When AlIn₂ScN₄ [Amm2] is calculated with PET-OMat-S (machine-learned potential), the lowest zone-center optical phonon frequency (negative if imaginary) is 86.28 cm⁻¹.
We ran DFT-r2SCAN on silver phosphate [P3̄m1] (+1% uniaxial strain along [11-20]) and found that its lowest zone-center optical phonon frequency (negative if imaginary) is 33.17 cm⁻¹.
We ran DFT-r2SCAN on Rb₄Fr₂I₅Br [C2/m] and found that its mass per unit volume is 3.948 g/cm^3, its average nearest-neighbor distance is 3.681 Å, its lattice parameter a is 27.72 Å, its unit cell dimension b is 5.277 Å, its unit-cell edge length c is 9.151 Å and its β angle of the conventional unit cell is 109.2 °.
We ran PET-OMat-S (machine-learned potential) on CdZn₃Be₂Se₂Te₄ [C2] (-1% uniaxial strain along [100]) and found that its lowest zone-center optical phonon frequency (negative if imaginary) is 42.05 cm⁻¹.
When K2NiF4-type Rb2MgF4 [I4/mmm] (+3% uniaxial strain along [100], other dimensions held) is calculated with DFT-r2SCAN, the energy relative to the unstrained structure is 3.731 meV per atom and the applied uniaxial stress (σ > 0 for tension) is 2.351 GPa.
When ZnMgO₂ [R3m] is calculated with M06-HF, the theoretical energy gap is 10.97 eV. Measurements on Mg0.5Zn0.5O (alloy) find a band gap of 4.5 eV (film, metastable solid solution).
When α-VIr [Cmmm] is calculated with DFT-HSE06 (remark: doubtful: it includes the strain energy of another functional's geometry), the E_form is -0.72 eV atom⁻¹.
We ran HISS on InHBr [Immm] and found that its theoretical lowest direct band-gap energy E_dir is 2.301 eV.
We ran DFT-r2SCAN on ZnMgGeSe₃S [P1] and found that its V/N is 24.3 Å³ per atom.
When Sn₉C [R3m] is calculated with DFT-PBEsol (remark: without LO-TO splitting), the top zone-centre optical mode is 510 cm⁻¹.
When WTa₃ [Cmcm] is calculated with DFT-r2SCAN, the V/N is 17.4 Å³ per atom.
We ran DFT-PBEsol on NiSr₃O₄ [R3̄c] and found that its Hill-averaged shear modulus GH is 50.61 GPa, its modulus of elasticity (Hill average) is 128.6 GPa, its elastic constant C11 is 184.4 GPa, its elastic constant C12 is 72.06 GPa, its elastic constant C13 is 50.92 GPa and its elastic constant C33 is 136.7 GPa.
We ran DFT-r2SCAN on WPtCu [P-6m2] (on the lattice of NbPtCu) and found that its ρ0λ within the basal plane is 16.27 10⁻¹⁶ Ω m² and its bulk resistivity × MFP, c direction is 7.302 10⁻¹⁶ Ω m².
When ZnHg₄S₂Te₃ [R3m] (on the lattice of Cd4ZnS2Te3) is calculated with DFT-r2SCAN, the lowest zone-center optical phonon frequency (negative if imaginary) is 13.48 cm⁻¹.
We ran DFT (LDA) on CuAlSeS [Cc] and found that its effective mass of electrons is 0.16 m_e.
When LuCsSe₂ [P3̄m1] is calculated with DFT (LDA), the V/N is 29.2 Å³ per atom.